crystal, space group, system, theory, remark, M_tot per cell [μ_B], max. atomic spin moment m_s [μ_B], largest orbital moment magnitude on any atom [μ_B]
NaLiTe, P-62m, "Bi dopant on a Te site (next to 6 Li and 3 Na), 11.1% Bi doping", r2SCAN+SOC, "doubtful: the moment doesn't fit the electron count, so bands are partly filled on this k-mesh", 0.899, 0.247, 0.218